Simulation summary

When cubic YMgCu4 (#216) is calculated with r²SCAN, the ΔH_f is -0.2 eV/atom. When the neutral point defect V_{O} in rhombohedral Bi6TeO12 (#148) is calculated with r2SCAN+rVV10, the change in total supercell magnetisation on introducing a vacancy is 0.00 μB. When La36W5MoO72 (P-1) is calculated with r²SCAN, the ΔH_f is -3.5 eV/atom. We ran r²SCAN on MgAl2SnN4 (I-42m) and found that its ΔH_f is -1.0 eV/atom. We ran HSE on calcite-type AlBO3 (R-3c) and found that its theoretical minimum direct band gap is 8.05 eV. We ran r2SCAN+rVV10 on cubic Tl3TaSe4 (#217) and found that its V/N is 30 Å3/atom. When monoclinic Sc2GeO5 (#15) is calculated with r2SCAN (on a learned potential's structures, which DFT didn't relax again where its forces were small, with any size correction from that potential's own relaxations), the lowest energy barrier for long-range migration of interstitial Cu is 0.984 eV. We ran r2SCANh on triclinic SrHg7Zn8S16 (#1) and found that its net spin moment is 0.0 μB per atom. When BaSn2P2 (R-3m) is calculated with r2SCAN+rVV10, the incompressibility is 49 GPa. When monoclinic Ba8TaNb15O48 (#8) is calculated with r2SCANh, the ΔH_f is -3.1 eV/atom. When a (100)-oriented triclinic BaGa2SiSe6 surface (#1) is calculated with r²SCAN (remark: may be polar), the surface energy is 0.5 J/m². When a (110)-oriented orthorhombic BiTiNbO6 surface (#33) (against: TiO2) is calculated with HSE06, as a correction to r2SCAN+rVV10 (remark: about 0.7 eV more on a face of like energy), the IP (HSE06) is 6.30 eV and the EA (HSE06) is 2.63 eV.